crystal, case, method, remark, result
amorphous In-Ga oxide (In:Ga = 2:1), "In atom (bonded to 6 O; 2.71 Å from the defect) at interstitial H (charge -1; as a hydroxyl; nearest metals Ga at 2.4 Å, In at 2.5 Å, In at 2.7 Å, In at 2.9 Å and In at 3.0 Å)", LAK on r2SCAN geometries, "such values missed their lab check, which had only other elements; a learned potential made the glass; the structure isn't a minimum in HSE06; it may ionize in a larger cell; metals trap two of the electrons, and in HSE06 such forms are almost never as stable as charge +1", ¹¹⁵In C_Q 341 MHz
"indium zinc oxide (amorphous, 5 In per 1 Zn)", "In atom (bonded to 6 O; 3.73 Å from the defect) at interstitial H (charge -1; as H on metal; nearest metals In at 1.9 Å, In at 1.9 Å, In at 3.2 Å, In at 3.2 Å and In at 3.5 Å)", HSE06 on r2SCAN geometries, "such values missed their lab check, which had only other elements; a learned potential made the glass; usually not the lowest form at this charge; includes a lasting rearrangement of the glass", ¹¹⁵In C_Q -234 MHz
a-InGaZnO (In:Ga:Zn = 5:1:3), "In atom (with a share of the trapped electrons; neighbours O at 2.14, 2.21, 2.25, 2.35 and 2.48 Å; nearest metal In at 2.84 Å; 2.5 Å from the defect) at interstitial H (charge -1; as a hydroxyl; nearest metals In at 2.5 Å, In at 2.5 Å, Zn at 2.5 Å, In at 2.6 Å and In at 2.7 Å)", DFT (r2SCAN), "such values missed their lab check, which had only other elements; a learned potential made the glass; it may ionize in a larger cell; metals trap two of the electrons, and in HSE06 such forms are almost never as stable as charge +1; includes a lasting rearrangement of the glass", ¹¹⁵In C_Q -137 MHz; η_Q 0.77
"indium zinc oxide (amorphous, 2 In per 1 Zn)", "In atom (bonded to 5 O; 3.26 Å from the defect) at an O vacancy (charge +2; the missing O was bonded to 1 In and 3 Zn; nearest metals Zn at 1.8 Å, Zn at 2.0 Å, In at 2.7 Å, Zn at 2.7 Å and In at 3.3 Å)", HSE06 on r2SCAN geometries, "such values missed their lab check, which had only other elements; a learned potential made the glass", ¹¹⁵In C_Q 275 MHz
a-InGaZnO (In:Ga:Zn = 3:2:1), "In atom (bonded to 5 O and 1 H; to 5 O without the defect; 1.88 Å from the defect) at an O vacancy with one H 2.3 Å away (charge -1; as H on metal; the missing O was bonded to 2 In and 2 Ga; the metals nearest to the vacant site are In at 1.8 Å, Ga at 2.2 Å, In at 2.4 Å, Ga at 2.4 Å and In at 2.8 Å)", LAK on r2SCAN geometries, "such values missed their lab check, which had only other elements; a learned potential made the glass; metals trap two of the electrons, and in HSE06 such forms are almost never as stable as charge +1", ¹¹⁵In C_Q 196 MHz
amorphous In-Zn oxide (In:Zn = 1:1), "In atom (bonded to 5 O; to 4 O without the defect; 2.60 Å from the defect) at interstitial H (charge +1; as a hydroxyl; nearest metals Zn at 2.5 Å, In at 2.6 Å, In at 2.6 Å, In at 2.7 Å and In at 3.1 Å)", HSE06 on r2SCAN geometries, "such values missed their lab check, which had only other elements; a learned potential made the glass; includes a lasting rearrangement of the glass", ¹¹⁵In C_Q 207 MHz
"indium gallium oxide (amorphous, 1 In per 2 Ga)", "In atom (neighbours O at 2.04, 2.15, 2.17, 2.31 and 2.34 Å; nearest metal Ga at 3.39 Å; 1.57 Å from the defect) at an O vacancy (charge +2; the missing O was bonded to 2 In and 1 Ga; nearest metals In at 1.6 Å, Ga at 2.6 Å, In at 2.6 Å, Ga at 3.1 Å and Ga at 3.6 Å)", LAK on r2SCAN geometries, "such values missed their lab check, which had only other elements; a learned potential made the glass; includes a lasting rearrangement of the glass", ¹¹⁵In C_Q 241 MHz; η_Q 0.11
amorphous In2O3 (a-In2O3), "In atom (neighbours O at 2.13, 2.18, 2.22, 2.40 and 2.44 Å; H at 1.81 Å; nearest metal In at 3.05 Å; 1.81 Å from the defect) at interstitial H (charge -1; as H on metal; nearest metals In at 1.8 Å, In at 2.0 Å, In at 2.9 Å, In at 3.1 Å and In at 3.1 Å)", DFT (r2SCAN), "such values missed their lab check, which had only other elements; a learned potential made the glass; usually not the lowest form at this charge; includes a lasting rearrangement of the glass", ¹¹⁵In C_Q -324 MHz; η_Q 0.85
amorphous In-Ga-Zn oxide (In:Ga:Zn = 4:1:1), "In atom (bonded to 5 O; to 6 O without the defect; 2.49 Å from the defect) at an O vacancy (charge +2; the missing O was bonded to 2 In, 1 Ga and 1 Zn; nearest metals Zn at 2.2 Å, Ga at 2.3 Å, In at 2.5 Å, In at 2.5 Å and Ga at 3.2 Å)", LAK on r2SCAN geometries, "such values missed their lab check, which had only other elements; a learned potential made the glass; includes a lasting rearrangement of the glass; the sign means little, as η is near 1", ¹¹⁵In C_Q 116 MHz
"indium gallium oxide (amorphous, 3 In per 1 Ga)", "In atom (bonded to 5 O; 3.77 Å from the defect) at an O vacancy with one H 2.3 Å away (charge -1; as H on metal; the missing O was bonded to 3 In; the metals nearest to the vacant site are In at 1.3 Å, In at 2.0 Å, In at 2.5 Å, In at 3.7 Å and In at 3.8 Å)", HSE06 on r2SCAN geometries, "such values missed their lab check, which had only other elements; a learned potential made the glass; the structure isn't a minimum in HSE06; it may ionize in a larger cell; metals trap two of the electrons, and in HSE06 such forms are almost never as stable as charge +1", ¹¹⁵In C_Q 142 MHz
amorphous In-Zn oxide (In:Zn = 1:2), "In atom (bonded to 6 O; 3.29 Å from the defect) at an O vacancy holding one H (charge +1; as H on metal; the missing O was bonded to 2 In and 2 Zn; nearest metals Zn at 1.9 Å, In at 2.0 Å, Zn at 2.3 Å, In at 2.4 Å and Zn at 3.3 Å)", DFT (r2SCAN), "such values missed their lab check, which had only other elements; a learned potential made the glass", ¹¹⁵In C_Q 141 MHz; η_Q 0.45
a-InGaZnO (In:Ga:Zn = 3:1:1), "In atom (bonded to 6 O at 2.09 to 2.49 Å), quenched, defect-free, sample ID 5", r2SCAN with semicore states, "such values missed their lab check, which had only other elements; a learned potential made the glass", ¹¹⁵In C_Q 264 MHz
amorphous In-Ga-Zn oxide (In:Ga:Zn = 2:1:3), "In atom (bonded to 6 O; 3.70 Å from the defect) at an O vacancy (charge +2; the missing O was bonded to 2 Ga and 2 Zn; nearest metals Ga at 2.1 Å, Zn at 2.2 Å, Zn at 2.4 Å, Ga at 2.4 Å and Zn at 3.2 Å)", HSE06 on r2SCAN geometries, "such values missed their lab check, which had only other elements; a learned potential made the glass", ¹¹⁵In C_Q 72 MHz
a-InGaZnO (In:Ga:Zn = 10:1:1), "In atom (bonded to 5 O; 3.51 Å from the defect) at an O vacancy holding one H (charge -1; as H on metal; the missing O was bonded to 4 In; nearest metals In at 1.7 Å, In at 1.9 Å, In at 2.6 Å, In at 2.6 Å and In at 4.0 Å)", DFT (r2SCAN), "such values missed their lab check, which had only other elements; a learned potential made the glass; it may ionize in a larger cell; metals trap two of the electrons, and in HSE06 such forms are almost never as stable as charge +1", ¹¹⁵In C_Q 317 MHz; η_Q 0.65
a-InGaZnO (In:Ga:Zn = 1:4:1), "In atom (bonded to 6 O; 3.66 Å from the defect) at an O vacancy (charge +2; the missing O was bonded to 1 In, 2 Ga and 1 Zn; nearest metals In at 2.4 Å, Ga at 2.5 Å, Zn at 2.7 Å, Ga at 2.8 Å and Zn at 3.2 Å)", DFT (r2SCAN), "such values missed their lab check, which had only other elements; a learned potential made the glass; includes a lasting rearrangement of the glass", ¹¹⁵In C_Q -78 MHz; η_Q 0.85